Calculated properties

Calculations on the ligand transfer F* + Al(CH3)3 → CH3* + AlF(CH3)2, which hands CH3 to a top Hf atom (originally bonded to 5 F and 3 O) on fluorinated monoclinic HfO2(-111), with 18.3 F per nm² (1.31 nm² cell) with rev-vdW-DF2//r²SCAN+rVV10 (remark: not checked against measurements; the starting site has a lower form; the surface is metastable, as it has a lower form) yield an energy of the most stable bound state found, relative to the separated reactants of -1.35 eV and a ΔEr from the lowest-energy bound state found to the separated products of 1.57 eV. With r²SCAN ΔSCF on r²SCAN+rVV10 geometries, we obtain for a Zn atom (in C2H5Zn; bonded to C, and to 3 Ta of the surface) of reacted ZnEt2 (split into C2H5Zn (on Ta) and C2H5 (on Ta)) on bare Ta(110) slab (coverage 0.81 per nm²) (remark: not checked against measurements; other products may be lower) a work-function-corrected Zn 2p3/2 core-level shift relative to Zn bonded to 2 C in gaseous ZnEt2 (adsorbate-free surface Φ added) of -2.44 eV, an initial-state part of the Zn 2p3/2 shift (relative to Zn bonded to 2 C in gaseous ZnEt2, after adding the adsorbate-free surface's work function) of 0.89 eV and a final-state (screening) part of the Zn 2p3/2 shift (relative to Zn bonded to 2 C in gaseous ZnEt2, after adding the adsorbate-free surface's work function) of -3.33 eV. With DD-r²SCAN, we obtain for Ti on Al's site next to Zr on Al's site in wurtzite AlN [P63mc] (in its lowest form at each charge) (remark: the spin is unsure; not checked against measurements) a (0/-1) charge transition level above the VBM of 5.29 eV, a d(ET − EV)/dp, 0/-1 level of 6 meV/GPa and a pressure derivative of the (0/-1) level depth below the conduction-band minimum of 37 meV/GPa. With r²SCAN+rVV10, we obtain for a capacitor stack at 0 V (film: wurtzite Zn0.67Mg0.33O (0001), both electrodes: N-terminated MoN (0001)) (8 cation planes thick, ordered alloy with zigzag chains of the rarer cation, NiAs-type MoN strained to fit the film, abrupt single-domain model, planes counted from the interface that the polarization points away from) (remark: not checked against measurements; an electrode reconstructed) a mean Bader charge per cation in cation plane 7 of 1.41 e and a mean Bader charge per cation in cation plane 8 of 1.43 e. Calculations on the band of the bend of OH bonded to two Ga (mixed with the Ga-O stretch of OH bonded to Ga; the 6th highest in wavenumber of 6 such; 2 modes per cell) on hydroxylated β-Ga2O3(010), with 5.8 terminal OH and 5.8 bridging OH per nm² (1.4 nm² cell) with r²SCAN+rVV10 (remark: noisy force constants) yield a band composition (share of the assigned motion) of 56 %. With HSE06, we obtain for Au_Al in monoclinic Al7BN8 [Cm] (an ordered alloy, on the 4b site with 4 N neighbours at a mean 1.90 Å, with the pure elements as reservoirs) (remark: not checked against measurements) a ΔHf (EF = E_VBM + Eg/2) of 7.18 eV, a thermodynamically stable charge state at EF = E_VBM + Eg/2 of -2 e, a formation energy E_f of the defect with charge +2 for a Fermi level at the top of the valence band of 5.93 eV, a formation energy E_f of the defect with charge +1 for a Fermi level at the top of the valence band of 6.14 eV, a formation energy E_f of the defect with charge 0 for a Fermi level at the top of the valence band of 7.52 eV and a formation energy E_f of the defect with charge -1 for a Fermi level at the top of the valence band of 9.85 eV. With G0W0@r²SCAN + r²SCAN+rVV10 relaxation energies, we obtain for Pb on Cd's site in Mg3CdTe4 [P-43m] (an ordered alloy) (remark: spin-orbit coupling matters here, and is left out; a charge may not be stable; the host's gap may be too narrow; not converged with the cell's size; not checked against measurements) a (+2/+1) charge transition level above the VBM of 0.43 eV. Calculations on interstitial O atom in the vicinity of the a-HfO2/a-SiO2 interface (6.0 Å into the amorphous HfO2 from interface 1, bonded to 2 O at charge +2, bonded to 3 Hf at charge -2) with HISS (remark: one site in one model; the same calculation in HSE06 missed its lab check) yield a +2/+1 CTL referenced to the VBM of amorphous HfO2 of 1.77 eV and a +1/0 CTL referenced to the VBM of amorphous HfO2 of 1.88 eV. With PBEsol on rescaled r²SCAN geometries, we obtain for a free-standing 1.05 nm thick (001) film of Ni2Si [Pnma] (18 atomic layers, both faces Ni-terminated and cut 0.64 Å above the next Si layer, 300 K, current along [100]) (remark: not checked against measurements) a ballistic conductance per width G/W at -0.2 eV relative to the Fermi level of 5.72 G₀/nm, a ballistic conductance per width G/W at -0.1 eV relative to the Fermi level of 6.84 G₀/nm, a ballistic conductance per width G/W at +0.1 eV relative to the Fermi level of 6.64 G₀/nm and a ballistic conductance per width G/W at +0.2 eV relative to the Fermi level of 6.81 G₀/nm. With HSE06 ΔSCF on r²SCAN+rVV10 geometries, we obtain for a surface O atom (bonded to Si, and to Hf of the adsorbate; 0.3 Å below the adsorbate-free surface's top heavy atom) beside the adsorbed product of the step O-HfCl3* + H → O-HfCl2* + HCl (earlier: HfCl4 binds at O-H and loses Cl as HCl) on α-cristobalite SiO2(101) surface with 4.9 single silanol groups per nm² (coverage 0.61 per nm²) (remark: its lab check passed, but had no case like this; the product may have lower forms) an O 1s core-level binding energy (CLBE, from the surface's pre-adsorption vacuum level, aligned to one measured peak) of 536.89 eV and an O 1s binding energy shift relative to the substrate peak of -1.06 eV. With PBE0-D3(BJ)/SMD//B3LYP-D4 with no outer waters and a literature proton hydration energy, we obtain for the aqueous-phase deprotonation reaction [Pt(C6H5N3)(H2O)3]²⁺ → [Pt(C6H5N3)(OH)(H2O)2]⁺ + H⁺ (ligand, in any protonation state: benzotriazole) (remark: the same calculation in ωB97M-V/SMD missed its lab check; the method's mean absolute error on like measurements is 4.1 log units) a pK_a at 25 °C of -0.8. Calculations on CH3CH(CH3)OH(ads) → CH3C(CH3)OH(ads) + H(ads) on Ru(0001) at a CO precoverage of 9.8 nm⁻² (1.02 nm² cell) with harmonic transition-state theory on optB88-vdW//rev-vdW-DF2 (remark: the same calculation in rev-vdW-DF2 missed its lab check on clean surfaces' barriers; the barrier may be too high, as the path starts above the reactants' lowest state; the barrier may be too low, as DFT didn't follow the whole path; any barrier to entering the layer is left out; may be too fast, as any rise to the separated fragments isn't counted) yield a log10 of the reactive sticking probability at 300 °C, assuming no blocking by the layer of -4.4.